First-principles data

[PBEsol] wurtzite BeO, substitutional Si on the Be site (Si_Be), charge +2 (remark: the force constants are rough): on-site force constant of Si (softest direction) = 41.2 eV/Å², on-site force constant of Si (intermediate direction) = 46.2 eV/Å², on-site force constant of Si (stiffest direction) = 46.2 eV/Å²
[LAK with a full core hole on r2SCAN geometries] amorphous indium gallium oxide with an atomic In:Ga ratio of 3:1, O atom (neighbours In at 2.14 Å (which has 6 O), In at 2.20 Å (5 O), In at 2.23 Å (5 O), In at 2.31 Å (5 O)), defect-free, quenched sample 3, 1 eV broadening, energy scale calibrated to ZnO's measured peak (remark: such values missed their lab check; a learned potential made the glass): onset of the O K-edge absorption (where the cross-section reaches 0.25 Mb) = 531.35 eV, centroid of the O K-edge absorption (over 528 to 548 eV) = 538.05 eV, peak energy of the O K-edge absorption (1st of 4 peaks) = 532.9 eV, peak energy of the O K-edge absorption (2nd of 4 peaks) = 538.5 eV, peak energy of the O K-edge absorption (3rd of 4 peaks) = 541.2 eV, peak energy of the O K-edge absorption (4th of 4 peaks) = 544.4 eV
[r2SCAN+rVV10] one Ti atom on free-standing graphene with a divacancy whose 4 rim atoms each carry one H, where it lands (remark: this method missed its lab check): distance from the sheet's mid-plane = 0.61 Å
[transition-state theory on PBEsol] a single Cu adatom on Cu(100) with W in a quarter of its top layer (remark: not checked against measurements; a lower route may have been missed; the added element's arrangement is assumed; the prefactor is assumed, and may be tenfold off): rate per path of exchange with a surface atom (25 °C) = 19000 s⁻¹, rate per path of exchange with a surface atom (100 °C) = 900000 s⁻¹, rate per path of exchange with a surface atom (250 °C) = 7.1e+07 s⁻¹, rate per path of exchange with a surface atom (400 °C) = 8e+08 s⁻¹
[DD-r2SCAN] monoclinic Ga2O3, substitutional As on the O site (As_O), on the O site with 3 Ga neighbours at a mean 1.91 Å, net spin 1 μB at charge 0 and 0 μB at charge -1 (remark: one charge is never the lowest (negative U); the host also self-traps holes; such values missed their lab check): vertical emission energy if radiative (hole capture at charge -1) = 2.56 eV, vertical photoionization energy (hole release from charge 0) = 4.85 eV
[r2SCAN+rVV10] clean Si0.5Ge0.5(100)-p(2×2) with buckled dimers, surface Ge atom (bonded to 3 Si, and to C of the adsorbate; 0.5 Å below the adsorbate-free surface's top heavy atom) beside intact adsorbed hexafluoroacetylacetone (enol), coverage 0.82 per nm² (remark: one random arrangement of the alloy): shortest bond length Ge-Si = 2.39 Å, longest bond length Ge-Si = 2.41 Å, bond length Ge-C (to the adsorbate) = 2.03 Å
[PBEsol on r2SCAN+rVV10 geometries] short-circuited Ni(111)/Hf0.5Zr0.5O2(111)/Ni(111) capacitor with the film in the ferroelectric Pca2_1 phase, 6 cation planes thick, ordered alloy, fcc Ni strained to fit the film, abrupt single-domain model, polarization counted from cubic fluorite (remark: not checked against measurements): out-of-plane electric field in the film (negative if it opposes the polarization) = 0.3 MV/cm
[CCSD(T)//PBE0-D3(BJ)] gas-phase reaction In(OtBu) → In(OH) + Me2C=CH2 (remark: not checked against measurements): activation enthalpy at 298 K (one step) = 260.3 kJ/mol
[CCSD(T)//ωB97X-D3(BJ)] dissociative ionization of gaseous PS2 into PS + S⁺ + 2 e⁻ by electron impact (remark: not checked against measurements): thermochemical threshold energy at 0 K = 13.32 eV
[transition-state theory on optB88-vdW//r2SCAN+rVV10] amorphous HfO2 film surface with an areal OH density of 6.7/nm², reaction imidazole → N2C3H3* + H* (by N-H scission), 1.19 nm² cell, gas at 10 Pa (remark: r2SCAN+rVV10 missed its lab check on sticking probabilities; one patch of a glass that a learned potential made; with estimated vibrations): log10 of the rate constant of the reaction from the adsorbed state in s⁻¹ (250 °C) = 6.5
[HSE06 on r2SCAN geometries] amorphous InGaZnO4, Ga atom (bonded to 5 O; to 6 O without the defect; 2.13 Å from the defect) at an O vacancy (charge +2; the missing O was bonded to 2 In and 1 Ga; nearest metals Ga at 2.1 Å, In at 2.5 Å, In at 2.5 Å, Ga at 2.6 Å and Ga at 3.3 Å) (remark: such values missed their lab check; a learned potential made the glass): quadrupole coupling C_Q of ⁷¹Ga = 18.1 MHz
[r2SCAN + T-matrix and Boltzmann transport] Al1 As1, substitutional H on the As site (H_As), charge +2, H relaxed off the site, no free-carrier scattering, 1e20 defects/cm³, 300 K, relaxation-time approximation (remark: this method missed its lab check on dopants that give free carriers; the defect's scattering is probably a little low): phonon frequency (below which 50% of the heat is carried) = 1.4 THz, phonon mean free path (below which 50% of the heat is carried) = 330 nm